| Compound | Symmetry | Functional | Result |
|---|---|---|---|
| ReYbSr₂O₆ | Fm3̄m, no. 225 | r²SCAN | plasma frequency 1.59 eV; Fermi velocity vF (rms) 1.62 ×10⁵ m/s; bulk resistivity × electron mean free path 35.5 ×10⁻¹⁶ Ω m²; current spin polarization 100 % |
| Mg5AgZn2 | I4/mcm | r²SCAN | plasma frequency 5.29 eV; Fermi velocity vF (rms) 8.69 ×10⁵ m/s; bulk resistivity × electron mean free path 16.1 ×10⁻¹⁶ Ω m²; ωp,min 5.19 eV; highest plasma frequency ωp in any direction 5.49 eV; resistivity × MFP along the best axis 15.4 ×10⁻¹⁶ Ω m² |
| BaHfSb2 | R-3m | r²SCAN+rVV10 | plasma frequency 2.18 eV; Fermi velocity vF (rms) 5.79 ×10⁵ m/s; bulk resistivity × electron mean free path 60.9 ×10⁻¹⁶ Ω m²; ωp,min 1.95 eV; highest plasma frequency ωp in any direction 2.29 eV; resistivity × MFP along the best axis 55.6 ×10⁻¹⁶ Ω m² |
| Be₂Pd₃Ti | P4/mmm, no. 123 | r²SCAN | plasma frequency 4.05 eV; Fermi velocity vF (rms) 5.35 ×10⁵ m/s; bulk resistivity × electron mean free path 17.4 ×10⁻¹⁶ Ω m²; ωp,min 3.83 eV; highest plasma frequency ωp in any direction 4.15 eV; resistivity × MFP along the best axis 15.4 ×10⁻¹⁶ Ω m² |
| Ni₃Zr₂Si | P6₃/mmc, no. 194 | r²SCAN | plasma frequency 2.61 eV; Fermi velocity vF (rms) 2.13 ×10⁵ m/s; bulk resistivity × electron mean free path 17.6 ×10⁻¹⁶ Ω m²; ωp,min 2.45 eV; highest plasma frequency ωp in any direction 2.69 eV; resistivity × MFP along the best axis 15.5 ×10⁻¹⁶ Ω m² |
| CuAg₂S₂ | Immm, no. 71 | r²SCAN | plasma frequency 3.51 eV; Fermi velocity vF (rms) 5.05 ×10⁵ m/s; bulk resistivity × electron mean free path 22.7 ×10⁻¹⁶ Ω m²; ωp,min 1.30 eV; highest plasma frequency ωp in any direction 4.44 eV; resistivity × MFP along the best axis 15.1 ×10⁻¹⁶ Ω m² |
| Al₂Ir₂CoTi₂Mg | P4̄m2, no. 115 | r²SCAN | plasma frequency 2.37 eV; Fermi velocity vF (rms) 2.70 ×10⁵ m/s; bulk resistivity × electron mean free path 25.4 ×10⁻¹⁶ Ω m²; ωp,min 2.23 eV; highest plasma frequency ωp in any direction 2.43 eV; resistivity × MFP along the best axis 23.4 ×10⁻¹⁶ Ω m² |
| AlIr₂Sc | Fm3̄m, no. 225 | r²SCAN | plasma frequency 1.62 eV; Fermi velocity vF (rms) 5.02 ×10⁵ m/s; bulk resistivity × electron mean free path 101 ×10⁻¹⁶ Ω m² |
| Ni₂ScB₂ | I4/mmm, no. 139 | r²SCAN | plasma frequency 4.33 eV; Fermi velocity vF (rms) 3.50 ×10⁵ m/s; bulk resistivity × electron mean free path 10.5 ×10⁻¹⁶ Ω m²; ωp,min 3.87 eV; highest plasma frequency ωp in any direction 5.12 eV; resistivity × MFP along the best axis 8.69 ×10⁻¹⁶ Ω m² |
| Ag₂YSr | Amm2, no. 38 | r²SCAN | plasma frequency 3.54 eV; Fermi velocity vF (rms) 4.74 ×10⁵ m/s; bulk resistivity × electron mean free path 20.3 ×10⁻¹⁶ Ω m²; ωp,min 3.05 eV; highest plasma frequency ωp in any direction 3.91 eV; resistivity × MFP along the best axis 17.1 ×10⁻¹⁶ Ω m² |
| silver indium sulfide | P3m1, no. 156 | r²SCAN+rVV10 | plasma frequency 0.74 eV; Fermi velocity vF (rms) 1.80 ×10⁵ m/s; bulk resistivity × electron mean free path 199 ×10⁻¹⁶ Ω m²; ωp,min 0.58 eV; highest plasma frequency ωp in any direction 0.80 eV; resistivity × MFP along the best axis 164 ×10⁻¹⁶ Ω m² |
| NpKB₁₂ | Fm3̄m, no. 225 | r²SCAN | plasma frequency 0.72 eV; Fermi velocity vF (rms) 2.54 ×10⁵ m/s; bulk resistivity × electron mean free path 282 ×10⁻¹⁶ Ω m² |
| Al₃ZnAg₁₂ | P4/mmm, no. 123 | r²SCAN | plasma frequency 7.58 eV; Fermi velocity vF (rms) 11.4 ×10⁵ m/s; bulk resistivity × electron mean free path 10.1 ×10⁻¹⁶ Ω m²; ωp,min 7.32 eV; highest plasma frequency ωp in any direction 7.71 eV; resistivity × MFP along the best axis 9.69 ×10⁻¹⁶ Ω m² |
| Nb2Mn5AlB2 | P4/mbm | r²SCAN | plasma frequency 2.72 eV; Fermi velocity vF (rms) 3.01 ×10⁵ m/s; bulk resistivity × electron mean free path 24.3 ×10⁻¹⁶ Ω m²; ωp,min 1.87 eV; highest plasma frequency ωp in any direction 3.89 eV; resistivity × MFP along the best axis 13.3 ×10⁻¹⁶ Ω m² |
| Sc₅Sb₂As₂ | Cmce, no. 64 | r²SCAN | plasma frequency 1.65 eV; Fermi velocity vF (rms) 1.95 ×10⁵ m/s; bulk resistivity × electron mean free path 38.2 ×10⁻¹⁶ Ω m²; ωp,min 1.53 eV; highest plasma frequency ωp in any direction 1.75 eV; resistivity × MFP along the best axis 34.5 ×10⁻¹⁶ Ω m² |
| CuPd₁₄Hf | P4/mmm, no. 123 | r²SCAN | plasma frequency 4.47 eV; Fermi velocity vF (rms) 3.54 ×10⁵ m/s; bulk resistivity × electron mean free path 10.4 ×10⁻¹⁶ Ω m²; ωp,min 3.89 eV; highest plasma frequency ωp in any direction 4.74 eV; resistivity × MFP along the best axis 9.64 ×10⁻¹⁶ Ω m² |
| SrRu3Sn6 | Cmcm | r²SCAN | plasma frequency 2.43 eV; Fermi velocity vF (rms) 3.68 ×10⁵ m/s; bulk resistivity × electron mean free path 34.8 ×10⁻¹⁶ Ω m²; ωp,min 0.87 eV; highest plasma frequency ωp in any direction 3.27 eV; resistivity × MFP along the best axis 19.9 ×10⁻¹⁶ Ω m² |
| Zr2Ni | Pnma | r²SCAN | plasma frequency 2.41 eV; Fermi velocity vF (rms) 2.43 ×10⁵ m/s; bulk resistivity × electron mean free path 22.8 ×10⁻¹⁶ Ω m²; ωp,min 2.25 eV; highest plasma frequency ωp in any direction 2.64 eV; resistivity × MFP along the best axis 17.9 ×10⁻¹⁶ Ω m² |
| Ag₁₁Ba₃ | Immm, no. 71 | r²SCAN | plasma frequency 4.01 eV; Fermi velocity vF (rms) 6.96 ×10⁵ m/s; bulk resistivity × electron mean free path 22.2 ×10⁻¹⁶ Ω m²; ωp,min 3.51 eV; highest plasma frequency ωp in any direction 4.67 eV; resistivity × MFP along the best axis 17.1 ×10⁻¹⁶ Ω m² |
| ZnRhCa | Imma, no. 74 | r²SCAN | plasma frequency 3.85 eV; Fermi velocity vF (rms) 4.66 ×10⁵ m/s; bulk resistivity × electron mean free path 16.7 ×10⁻¹⁶ Ω m²; ωp,min 3.06 eV; highest plasma frequency ωp in any direction 4.20 eV; resistivity × MFP along the best axis 14.5 ×10⁻¹⁶ Ω m² |
| Ca2CuAg3 | Fmmm | r²SCAN | plasma frequency 5.53 eV; Fermi velocity vF (rms) 8.56 ×10⁵ m/s; bulk resistivity × electron mean free path 14.4 ×10⁻¹⁶ Ω m²; ωp,min 4.71 eV; highest plasma frequency ωp in any direction 5.93 eV; resistivity × MFP along the best axis 12.5 ×10⁻¹⁶ Ω m² |
| RbCdS₂O₈ | P3̄, no. 147 | r²SCAN | plasma frequency 0.82 eV; Fermi velocity vF (rms) 0.73 ×10⁵ m/s; bulk resistivity × electron mean free path 57.4 ×10⁻¹⁶ Ω m²; ωp,min 0.65 eV; highest plasma frequency ωp in any direction 0.89 eV; resistivity × MFP along the best axis 49.6 ×10⁻¹⁶ Ω m² |
| KHg2-type Al₂Sr | - | r²SCAN | plasma frequency 2.42 eV; Fermi velocity vF (rms) 5.94 ×10⁵ m/s; bulk resistivity × electron mean free path 54.2 ×10⁻¹⁶ Ω m²; ωp,min 1.86 eV; highest plasma frequency ωp in any direction 3.09 eV; resistivity × MFP along the best axis 35.7 ×10⁻¹⁶ Ω m² |
| Al₅CuIrBa | Imm2, no. 44 | r²SCAN | plasma frequency 4.30 eV; Fermi velocity vF (rms) 7.15 ×10⁵ m/s; bulk resistivity × electron mean free path 20.2 ×10⁻¹⁶ Ω m²; ωp,min 3.38 eV; highest plasma frequency ωp in any direction 5.49 eV; resistivity × MFP along the best axis 12.7 ×10⁻¹⁶ Ω m² |
| Mo₂W₅V₄ | C2/m, no. 12 | r²SCAN | plasma frequency 5.74 eV; Fermi velocity vF (rms) 6.21 ×10⁵ m/s; bulk resistivity × electron mean free path 10.1 ×10⁻¹⁶ Ω m²; ωp,min 4.88 eV; highest plasma frequency ωp in any direction 6.74 eV; resistivity × MFP along the best axis 7.67 ×10⁻¹⁶ Ω m² |
| ZnNi₁₅Mn₄ | P4/mmm, no. 123 | r²SCAN | plasma frequency 4.87 eV; Fermi velocity vF (rms) 4.44 ×10⁵ m/s; bulk resistivity × electron mean free path 10.9 ×10⁻¹⁶ Ω m²; ωp,min 4.62 eV; highest plasma frequency ωp in any direction 5.00 eV; resistivity × MFP along the best axis 9.83 ×10⁻¹⁶ Ω m² |
| Zn₂Ni₉W | P4/mmm, no. 123 | r²SCAN | plasma frequency 2.46 eV; Fermi velocity vF (rms) 2.36 ×10⁵ m/s; bulk resistivity × electron mean free path 23.2 ×10⁻¹⁶ Ω m²; ωp,min 1.19 eV; highest plasma frequency ωp in any direction 2.89 eV; resistivity × MFP along the best axis 16.3 ×10⁻¹⁶ Ω m² |
| ZnTi₆Se₂ | P6̄2m, no. 189 | r²SCAN | plasma frequency 1.83 eV; Fermi velocity vF (rms) 2.31 ×10⁵ m/s; bulk resistivity × electron mean free path 36.5 ×10⁻¹⁶ Ω m²; ωp,min 1.67 eV; highest plasma frequency ωp in any direction 2.12 eV; resistivity × MFP along the best axis 30.8 ×10⁻¹⁶ Ω m² |
| CaSc5Pt6 | Cmmm | r²SCAN | plasma frequency 6.13 eV; Fermi velocity vF (rms) 7.21 ×10⁵ m/s; bulk resistivity × electron mean free path 9.74 ×10⁻¹⁶ Ω m²; ωp,min 5.86 eV; highest plasma frequency ωp in any direction 6.30 eV; resistivity × MFP along the best axis 9.06 ×10⁻¹⁶ Ω m² |
| Ga₄Cu₂Mg₃ | C2/m, no. 12 | r²SCAN | plasma frequency 6.13 eV; Fermi velocity vF (rms) 9.21 ×10⁵ m/s; bulk resistivity × electron mean free path 12.7 ×10⁻¹⁶ Ω m²; ωp,min 5.28 eV; highest plasma frequency ωp in any direction 6.73 eV; resistivity × MFP along the best axis 10.7 ×10⁻¹⁶ Ω m² |
| Ba₂BSe₄ | P2₁/m, no. 11 | r²SCAN+rVV10 | plasma frequency 2.89 eV; Fermi velocity vF (rms) 10.1 ×10⁵ m/s; bulk resistivity × electron mean free path 59.6 ×10⁻¹⁶ Ω m²; ωp,min 0.17 eV; highest plasma frequency ωp in any direction 4.99 eV; resistivity × MFP along the best axis 19.9 ×10⁻¹⁶ Ω m² |
| CrMo₃Hf₂ | R3̄m, no. 166 | r²SCAN | plasma frequency 3.96 eV; Fermi velocity vF (rms) 4.21 ×10⁵ m/s; bulk resistivity × electron mean free path 14.4 ×10⁻¹⁶ Ω m²; ωp,min 2.30 eV; highest plasma frequency ωp in any direction 4.57 eV; resistivity × MFP along the best axis 11.1 ×10⁻¹⁶ Ω m² |